Calculations on Ti2Pt2PbSn (P-4m2) with r2SCAN+rVV10 yield an atomic volume of 20.1 Å^3/atom. With r²SCAN, we obtain for rhombohedral Co-Ir-Pd compound Co3IrPd4 (R-3m) a formation energy from the elements of 0.02 eV atom⁻¹. Calculations on rhombohedral copper scandium oxide CuSc7O12 (R-3) with r²SCAN yield an incompressibility of 178 GPa. Calculations on Li29Zn2O(CN2)15(NH2) (P1) with r²SCAN yield a self-trapping energy for holes of 0.83 eV and a position of the hole polaron level relative to the valence band edge of 1.67 eV. With r²SCAN, we obtain for tetragonal Mn-Au-Al compound Mn9Au2Al5 (P4mm) a maximum atomic magnetic moment μ_max of 3.89 μ_B, a J_s of 0.50 T, a spin polarization ratio at the Fermi energy (absolute value) of 2 % and a lowest energy among non-FM spin configurations, referenced to FM of -66 meV per magnetic atom. With r²SCAN, we obtain for tetragonal barium yttrium oxide Ba3Y2O6 (I4/mmm) an incompressibility of 91 GPa. Calculations on hexagonal hafnium iron silicide Hf2Fe3Si (P6_3/mmc) with r²SCAN yield a G-modulus of 113 GPa and an elastic modulus of 277 GPa. Calculations on the neutral Vac_I defect in hexagonal Sr2AgAsI2 (P6_3/mmc) with r2SCAN+rVV10 yield a change in net spin moment caused by a single vacancy of 1 μ_B. With r2SCAN+rVV10, we obtain for Cd5Al4S11 (C2) an incompressibility of 47 GPa. With r²SCAN, we obtain for Ba4Sn3O10 (I4/mmm) a formation energy from the elements of -2.53 eV atom⁻¹. With PBEsol, we obtain for monoclinic RbY3HfZrO9 (P2_1/m) a calculated density of 6.08 g/cm3 and a signed distance to the hull of all other phases (positive above) of 49 meV/atom. Calculations on monoclinic Cs2TeBrClF4 (P2_1/c) with r²SCAN yield an atomic volume of 29.0 Å^3/atom.